Computed values

At the optB88-vdW on rev-vdW-DF2 geometries level, an ordered monolayer of the phosphonic acid C4H11O3P (R-PO(OH)2 → RPO3* + H2, R = butyl) on bare Ag(111) (3.47 molecules per nm², 1 per cell) (remark: not checked against measurements) shows a per-molecule reaction energy ΔEr (from the uncoated surface and gaseous reactant, ΔEr < 0 favorable) of -0.49 eV.
According to rev-vdW-DF2, an ordered monolayer of the phosphonic acid C11H26NO3P (R-PO(OH)2 → RPO3H* + H*, R = 11-aminoundecyl, H* on a surface anion) on clean (1̄11) surface of monoclinic ZrO₂ (4.51 molecules per nm², 2 per cell) (remark: not checked against measurements; a proton has passed between the heads, so the equation gives their average form) has a per-molecule reaction energy ΔEr (from the uncoated surface and gaseous reactant, ΔEr < 0 favorable) of -3.44 eV and a reaction energy per unit area relative to the uncoated surface and gas-phase molecules (negative = favorable) of -15.5 eV/nm².
At the optB88-vdW on rev-vdW-DF2 geometries level, an ordered monolayer of the amine C4H11N (R-NH2 → RNH2*, R = butyl) on pristine MgO(100) (3.79 molecules per nm², 1 per cell) (remark: not checked against measurements) shows a per-molecule reaction energy ΔEr (from the uncoated surface and gaseous reactant, ΔEr < 0 favorable) of -1.02 eV.
At the optB88-vdW on rev-vdW-DF2 geometries level, an ordered monolayer of the carboxylic acid C13H26O2 (R-COOH → RCOO* + ½ H2, R = dodecyl) on bare Cu(110) (4.46 molecules per nm², 2 per cell) (remark: not checked against measurements; a thicker slab binds a little more weakly) shows a per-molecule reaction energy ΔEr (from the uncoated surface and gaseous reactant, ΔEr < 0 favorable) of -2.58 eV.
At the rev-vdW-DF2 level, an ordered monolayer of the phosphonic acid C2H7O3P (R-PO(OH)2 → RPO3H* + ½ H2, R = ethyl) on clean Au(111) single-crystal surface (3.43 molecules per nm², 1 per cell) (remark: not checked against measurements; without the herringbone reconstruction) shows a per-molecule reaction energy ΔEr (from the uncoated surface and gaseous reactant, ΔEr < 0 favorable) of -0.51 eV, a reaction energy per unit area relative to the uncoated surface and gas-phase molecules (negative = favorable) of -1.8 eV/nm² and a φ (uncoated substrate) of 5.46 eV.
According to r2SCAN+rVV10 on rev-vdW-DF2 geometries, an ordered monolayer of the phosphonic acid C6H6F9O3P (R-PO(OH)2 → RPO3H* + H*, R = 1H,1H,2H,2H-perfluorohexyl, H* on a surface anion) on pristine (101̄0) surface of wurtzite ZnO (1.99 molecules per nm², 1 per cell) (remark: not checked against measurements) has a per-molecule reaction energy ΔEr (from the uncoated surface and gaseous reactant, ΔEr < 0 favorable) of -4.14 eV.
At the rev-vdW-DF2 level, an ordered monolayer of the amine C10H6F17N (R-NH2 → RNH2*, R = 1H,1H,2H,2H-perfluorodecyl) on α-Al₂O₃ (surface orientation (11̄02), no adsorbates) (2.05 molecules per nm², 1 per cell) (remark: not checked against measurements) shows a per-molecule reaction energy ΔEr (from the uncoated surface and gaseous reactant, ΔEr < 0 favorable) of -2.52 eV and a reaction energy per unit area relative to the uncoated surface and gas-phase molecules (negative = favorable) of -5.2 eV/nm².
At the r2SCAN+rVV10 on rev-vdW-DF2 geometries level, an ordered monolayer of the carboxylic acid C5H10O2 (R-COOH → RCOO* + ½ H2, R = butyl) on clean tetragonal W₂N(001) with the β-Mo₂N structure (3.64 molecules per nm², 2 per cell) (remark: not checked against measurements; the uncoated surface has a lower, rebuilt form) shows a per-molecule reaction energy ΔEr (from the uncoated surface and gaseous reactant, ΔEr < 0 favorable) of -3.42 eV.
According to optB88-vdW on rev-vdW-DF2 geometries, an ordered monolayer of the phosphonic acid C18H39O3P (R-PO(OH)2 → RPO3H* + H*, R = octadecyl, H* on a surface anion) on unpassivated (010) face of β-Ga₂O₃ (1.46 molecules per nm², 1 per cell) (remark: not checked against measurements; the uncoated surface has a lower, rebuilt form; protons moved, so the layer isn't quite the equation's product) has a per-molecule reaction energy ΔEr (from the uncoated surface and gaseous reactant, ΔEr < 0 favorable) of -6.24 eV.
According to r2SCAN+rVV10 on rev-vdW-DF2 geometries, an ordered monolayer of the thiol C8H18S (R-SH → RS* + H*, R = octyl, H* on a surface anion) on clean rutile GeO₂ (110) surface (4.2 molecules per nm², 3 per cell) (remark: not checked against measurements; sensitive to the slab's thickness; not every molecule is bonded to the surface; protons moved, so the layer isn't quite the equation's product) has a per-molecule reaction energy ΔEr (from the uncoated surface and gaseous reactant, ΔEr < 0 favorable) of -1.83 eV.
At the BEEF-vdW on rev-vdW-DF2 geometries level, an ordered monolayer of the alkyne C10H18 (R-C≡CH → RCC* + ½ H2, R = octyl) on clean Ir(111) single-crystal surface (5.24 molecules per nm², 1 per cell) (remark: not checked against measurements; a thicker slab probably binds a little more strongly) shows a per-molecule reaction energy ΔEr (from the uncoated surface and gaseous reactant, ΔEr < 0 favorable) of -1.56 eV.
According to BEEF-vdW on rev-vdW-DF2 geometries, an ordered monolayer of the phosphonic acid C2H7O3P (R-PO(OH)2 → RPO3H* + H*, R = ethyl, H* on a surface anion) on bare GaN(10-10) (4.06 molecules per nm², 2 per cell) (remark: not checked against measurements; protons moved, so the layer isn't quite the equation's product) has a per-molecule reaction energy ΔEr (from the uncoated surface and gaseous reactant, ΔEr < 0 favorable) of -4.03 eV.
According to BEEF-vdW on rev-vdW-DF2 geometries, an ordered monolayer of the phosphonic acid C11H23O3P (R-PO(OH)2 → RPO3H* + ½ H2, R = undec-10-enyl) on clean Pt(111) single-crystal surface (5 molecules per nm², 1 per cell) (remark: not checked against measurements; includes a rearrangement of the surface) has a per-molecule reaction energy ΔEr (from the uncoated surface and gaseous reactant, ΔEr < 0 favorable) of -0.80 eV.
According to rev-vdW-DF2, an ordered monolayer of the phosphonic acid C18H39O3P (R-PO(OH)2 → RPO3* + H2, R = octadecyl) on clean Ru(0001) single-crystal surface (3.97 molecules per nm², 1 per cell) (remark: not checked against measurements) has a per-molecule reaction energy ΔEr (from the uncoated surface and gaseous reactant, ΔEr < 0 favorable) of -3.39 eV, a reaction energy per unit area relative to the uncoated surface and gas-phase molecules (negative = favorable) of -13.5 eV/nm² and a φ (uncoated substrate) of 5.37 eV.
At the optB88-vdW on rev-vdW-DF2 geometries level, an ordered monolayer of the amine C4H11N (R-NH2 → RNH2*, R = butyl) on pristine AlN(101̄0) (4.32 molecules per nm², 2 per cell) (remark: not checked against measurements; protons moved, so the layer isn't quite the equation's product) shows a per-molecule reaction energy ΔEr (from the uncoated surface and gaseous reactant, ΔEr < 0 favorable) of -2.89 eV.
At the rev-vdW-DF2 level, an ordered monolayer of the phosphonic acid C6H6F9O3P (R-PO(OH)2 → RPO3H* + ½ H2, R = 1H,1H,2H,2H-perfluorohexyl) on pristine TiN(100) (2.8 molecules per nm², 1 per cell) (remark: not checked against measurements) shows a per-molecule reaction energy ΔEr (from the uncoated surface and gaseous reactant, ΔEr < 0 favorable) of -3.11 eV, a reaction energy per unit area relative to the uncoated surface and gas-phase molecules (negative = favorable) of -8.7 eV/nm² and a φ (uncoated substrate) of 3.19 eV.
At the rev-vdW-DF2 level, an ordered monolayer of the thiol C12H26S (R-SH → RS* + ½ H2, R = dodecyl) on bare TiC(100) (4.29 molecules per nm², 2 per cell) (remark: not checked against measurements) shows a per-molecule reaction energy ΔEr (from the uncoated surface and gaseous reactant, ΔEr < 0 favorable) of -1.65 eV, a reaction energy per unit area relative to the uncoated surface and gas-phase molecules (negative = favorable) of -7.1 eV/nm² and a φ (uncoated substrate) of 4.71 eV.
At the r2SCAN+rVV10 on rev-vdW-DF2 geometries level, an ordered monolayer of the carboxylic acid C13H23F3O2 (R-COOH → RCOO* + ½ H2, R = 12,12,12-trifluorododecyl) on pristine RuAl(110) (3.99 molecules per nm², 1 per cell) (remark: not checked against measurements; r2SCAN+rVV10's magnetism here may be an artefact) shows a per-molecule reaction energy ΔEr (from the uncoated surface and gaseous reactant, ΔEr < 0 favorable) of -2.34 eV and a φ (uncoated substrate) of 4.81 eV.
According to r2SCAN+rVV10 on rev-vdW-DF2 geometries, an ordered monolayer of the phosphonic acid C7H9O3P (R-PO(OH)2 → RPO3H* + H*, R = benzyl, H* on a surface anion) on clean (001) surface of monoclinic HfO₂ (2.53 molecules per nm², 2 per cell) (remark: not checked against measurements; the surface may rebuild to a lower form; protons moved, so the layer isn't quite the equation's product; includes a rearrangement of the surface) has a per-molecule reaction energy ΔEr (from the uncoated surface and gaseous reactant, ΔEr < 0 favorable) of -4.72 eV.
According to rev-vdW-DF2, an ordered monolayer of the amine C4H11N (R-NH2 → RNH2*, R = butyl) on bare WC(0001), ending in W (4.55 molecules per nm², 1 per cell) (remark: not checked against measurements) has a per-molecule reaction energy ΔEr (from the uncoated surface and gaseous reactant, ΔEr < 0 favorable) of -1.40 eV, a reaction energy per unit area relative to the uncoated surface and gas-phase molecules (negative = favorable) of -6.4 eV/nm² and a φ (uncoated substrate) of 5.12 eV.
At the r2SCAN+rVV10 on rev-vdW-DF2 geometries level, an ordered monolayer of the amine C4H11N (R-NH2 → RNH2*, R = butyl) on clean Ta(110) single-crystal surface (4.35 molecules per nm², 1 per cell) (remark: not checked against measurements) shows a per-molecule reaction energy ΔEr (from the uncoated surface and gaseous reactant, ΔEr < 0 favorable) of -1.35 eV and a φ (uncoated substrate) of 5.01 eV.
At the r2SCAN+rVV10 on rev-vdW-DF2 geometries level, an ordered monolayer of the phosphonic acid C6H7O3P (R-PO(OH)2 → RPO3H* + ½ H2, R = phenyl) on clean Ni(111) single-crystal surface (3.21 molecules per nm², 1 per cell) (remark: not checked against measurements) shows a per-molecule reaction energy ΔEr (from the uncoated surface and gaseous reactant, ΔEr < 0 favorable) of -2.18 eV and a φ (uncoated substrate) of 5.04 eV.
According to r2SCAN+rVV10 on rev-vdW-DF2 geometries, an ordered monolayer of the thiol C8H18S (R-SH → RS* + ½ H2, R = octyl) on clean Nb(110) single-crystal surface (3.72 molecules per nm², 2 per cell) (remark: not checked against measurements) has a per-molecule reaction energy ΔEr (from the uncoated surface and gaseous reactant, ΔEr < 0 favorable) of -3.57 eV and a φ (uncoated substrate) of 4.68 eV.
At the r2SCAN+rVV10 on rev-vdW-DF2 geometries level, an ordered monolayer of the sulfonic acid C8H18O3S (R-SO3H → RSO3* + H*, R = octyl, H* on a surface anion) on clean rutile SnO₂ (110) surface (4.66 molecules per nm², 2 per cell) (remark: not checked against measurements; sensitive to the slab's thickness; not every molecule is bonded to the surface) shows a per-molecule reaction energy ΔEr (from the uncoated surface and gaseous reactant, ΔEr < 0 favorable) of -2.97 eV.
According to BEEF-vdW on rev-vdW-DF2 geometries, an ordered monolayer of the thiol C6H6S (R-SH → RS* + ½ H2, R = phenyl) on clean Ta-terminated θ-TaN(0001) (3.36 molecules per nm², 1 per cell) (remark: not checked against measurements; the uncoated surface has a lower, rebuilt form; a ring has leant over, and binds through its carbons) has a per-molecule reaction energy ΔEr (from the uncoated surface and gaseous reactant, ΔEr < 0 favorable) of -3.04 eV.
According to BEEF-vdW on rev-vdW-DF2 geometries, an ordered monolayer of the alkene C20H40 (Ge-H* + R-CH=CH2 → Ge-CH2CH2R*, R = octadecyl) on H-capped Ge(111) (every first-layer Ge bearing a single H) (4.81 molecules per nm², 2 per cell) (remark: not checked against measurements) has a per-molecule reaction energy ΔEr (from the uncoated surface and gaseous reactant, ΔEr < 0 favorable) of -2.24 eV.
At the rev-vdW-DF2 level, an ordered monolayer of the phosphonic acid C12H24F3O3P (R-PO(OH)2 → RPO3H* + H*, R = 12,12,12-trifluorododecyl, H* on a surface anion) on clean rutile TiO₂ (110) surface (3.92 molecules per nm², 3 per cell) (remark: not checked against measurements; sensitive to the slab's thickness; not every molecule is bonded to the surface; protons moved, so the layer isn't quite the equation's product) shows a per-molecule reaction energy ΔEr (from the uncoated surface and gaseous reactant, ΔEr < 0 favorable) of -3.07 eV and a reaction energy per unit area relative to the uncoated surface and gas-phase molecules (negative = favorable) of -12.0 eV/nm².
At the BEEF-vdW on rev-vdW-DF2 geometries level, an ordered monolayer of the alkyne C8H6 (R-C≡CH → RCC* + ½ H2, R = phenyl) on clean Al(111) single-crystal surface (4.84 molecules per nm², 2 per cell) (remark: not checked against measurements; a thicker slab binds a little more weakly) shows a per-molecule reaction energy ΔEr (from the uncoated surface and gaseous reactant, ΔEr < 0 favorable) of -0.70 eV.
At the optB88-vdW on rev-vdW-DF2 geometries level, an ordered monolayer of the aminosilane C10H12F5NSi (O-H* + R-SiMe2(NMe2) → O-SiMe2R* + HNMe2, R = pentafluorophenyl) on 4H-SiC(0001), with one OH on each top Si atom (3.05 molecules per nm², 2 per cell) (remark: not checked against measurements; on the hexagonally stacked one of this polytype's two terraces) shows a per-molecule reaction energy ΔEr (from the uncoated surface and gaseous reactant, ΔEr < 0 favorable) of 0.11 eV.
According to BEEF-vdW on rev-vdW-DF2 geometries, an ordered monolayer of the phosphonic acid C8H19O3P (R-PO(OH)2 → RPO3H* + ½ H2, R = octyl) on bare Rh(111) (4.02 molecules per nm², 1 per cell) (remark: not checked against measurements) has a per-molecule reaction energy ΔEr (from the uncoated surface and gaseous reactant, ΔEr < 0 favorable) of -1.40 eV and a φ (uncoated substrate) of 5.37 eV.
According to optB88-vdW on rev-vdW-DF2 geometries, an ordered monolayer of the phosphonic acid C6H7O3P (R-PO(OH)2 → RPO3H* + H*, R = phenyl, H* on a surface anion) on bare tetragonal SrTiO3(001), SrO-ended (4.95 molecules per nm², 3 per cell) (remark: not checked against measurements) has a per-molecule reaction energy ΔEr (from the uncoated surface and gaseous reactant, ΔEr < 0 favorable) of -3.24 eV.